Computed values

compound, system, theory, remark, result
"a-InGaZnO4 (low density, 4.75 g/cc)", "O atom (bonded to 1 In, 1 Ga and 1 Zn; 2.80 Å from the defect) at an O vacancy holding one H (charge -1; as H on metal; the missing O was bonded to 2 In and 1 Ga; nearest metals Ga at 1.9 Å, In at 2.0 Å, In at 3.1 Å, Zn at 3.1 Å and In at 3.8 Å)", DFT (r2SCAN), "such values missed their lab check; a learned potential made the glass; it may ionize in a larger cell; metals trap two of the electrons, and in HSE06 such forms are almost never as stable as charge +1", quadrupole coupling C_Q of ¹⁷O 4.80 MHz; field-gradient asymmetry η 0.67
"gallium zinc oxide (amorphous, 5 Ga per 1 Zn)", "O atom (bonded to 2 Ga and 1 Zn at 1.85 to 2.00 Å), quenched sample no. 1, free of defects", LAK on r2SCAN geometries, such values missed their lab check; a learned potential made the glass, quadrupole coupling C_Q of ¹⁷O 4.99 MHz
amorphous In-Ga-Zn oxide (In:Ga:Zn = 1:3:2), "O atom (bonded to 1 In and 2 Ga; 3.39 Å from the defect) at an O vacancy (charge 0; the missing O was bonded to 3 Ga; nearest metals Ga at 1.4 Å, Ga at 1.7 Å, Ga at 1.9 Å, Zn at 3.5 Å and Zn at 3.5 Å)", HSE06 on r2SCAN geometries, "such values missed their lab check; a learned potential made the glass; the sign means little, as η is near 1", quadrupole coupling C_Q of ¹⁷O -3.66 MHz
amorphous phase of In-Ga-Zn-O with 1:1:2 cation stoichiometry, "O atom (bonded to 1 In, 1 Ga and 2 Zn at 1.86 to 2.26 Å), quenched sample no. 1, free of defects", r2SCAN with semicore states, such values missed their lab check; a learned potential made the glass, quadrupole coupling C_Q of ¹⁷O 1.80 MHz